DFT results

- PtU (R-3m): DFT-LDA density of states within about 0.2 eV of the Fermi level 2.418 states/eV per atom, mean Fermi velocity 2.079 10⁵ m/s, largest spin moment on one atom 0.000 μB
- HgCd₂MgTe₄ (P3m1): DFT (PBEsol) mean electron mass 0.04 m_e